Simulation summary

## MnGa4(411) surface (space group Im-3m, no. 229)
r2SCAN results
surface formation energy: 1.24 J/m2

## YPb2Sn(010) surface (space group Cmcm, no. 63)
r2SCAN results
surface formation energy: 0.40 J/m2

## BiHgO2Cl (space group C2/c), (010) surface
r²SCAN+D4 results
surface formation energy: 0.20 J/m2

## Al3O4(OH) (space group P1, no. 1), (001) face
r2SCAN results
surface formation energy: 0.23 J/m2

## RaRhAl4(001) surface (space group Cmcm, no. 63), alternative slab cut
r2SCAN results
remark: perhaps lowered by a distortion
surface formation energy: 0.39 J/m2

## PbTi3O7 (space group P21/m), (011) surface
r2SCAN results
surface formation energy: 0.70 J/m2

## HfIr(010) surface (space group Cmcm, no. 63)
r2SCAN results
surface formation energy: 1.73 J/m2

## LiMgBeInTe4 (space group I-4), (101) surface
r²SCAN+rVV10 results
surface formation energy: 0.51 J/m2

## V4Au2C3 (space group R-3m), (0001) surface
r2SCAN results
surface formation energy: 0.79 J/m2

## Pd3Pb3Bi4 (space group R-3), (0001) surface
r²SCAN+rVV10 results
surface formation energy: 0.64 J/m2

## AgMgCdAlTe4(103) surface (space group I-4, no. 82)
r²SCAN+rVV10 results
surface formation energy: 0.52 J/m2

## Sr2Mg2CuAs3(20-23) surface (space group P63/mmc, no. 194)
r²SCAN+rVV10 results
remark: may be polar
surface formation energy: 0.98 J/m2

## LaHf6N9 (space group P-31m), (0001) surface
PBEsol results
remark: may be polar
surface formation energy: 1.78 J/m2

## SrIr2As2(116) surface (space group I4/mmm, no. 139)
r²SCAN+rVV10 results
surface formation energy: 0.98 J/m2

## TiSn2O4(100) surface (space group P42/mbc, no. 135)
r²SCAN+rVV10 results
surface formation energy: 0.48 J/m2

## Ta20N19 (space group R-3m), (10-17) surface
r2SCAN results
surface formation energy: 3.04 J/m2

## LiLa7Ta7IO32(001) surface (space group P1, no. 1)
r2SCAN results
surface formation energy: 1.05 J/m2

## ordered Sn0.5Ge0.5Te(11-20) surface (space group R3m, no. 160)
r²SCAN+rVV10 results
surface formation energy: 0.42 J/m2

## K2MgSiO4(012) surface (space group Pca21, no. 29)
r2SCAN results
surface formation energy: 0.77 J/m2

## Se7S2(11-1) surface (space group C2, no. 5)
r²SCAN+rVV10 results
surface formation energy: 0.21 J/m2

## ZnPdO2(101) surface (space group P42/mmc, no. 131)
r2SCAN results
remark: may be polar
surface formation energy: 1.41 J/m2

## TiNiZn2(110) surface (space group F-43m, no. 216), ISPIN = 1
r2SCAN results
surface formation energy: 1.79 J/m2

## BaZnS2 (space group Pnma), (001) surface
r2SCAN results
surface formation energy: 0.59 J/m2

## BaSrAlTaO6(112) surface (space group P4/nmm, no. 129)
r2SCAN results
surface formation energy: 1.41 J/m2